{"compound": "hydrogen interstitial (H_i) in a-In-Ga-Zn-O with In:Ga:Zn = 1:1:2", "system": "site-averaged", "method": "DD-PBE0", "remark": "a learned potential made the glass; not checked against measurements; some of its traps are shallow in r2SCAN, and may ionise in a larger cell", "energy of a hydroxyl group with two neighbouring trapped electrons, referenced to the hydride (net charge -1) [eV]": -0.38}
{"compound": "H interstitial defect in a low-density amorphous InGaZnO₄ network (4.75 g cm⁻³)", "system": "site-averaged", "method": "DD-PBE0", "remark": "a learned potential made the glass; not checked against measurements; some of its traps are shallow in r2SCAN, and may ionise in a larger cell", "energy of a hydroxyl group with two neighbouring trapped electrons, referenced to the hydride (net charge -1) [eV]": -0.46}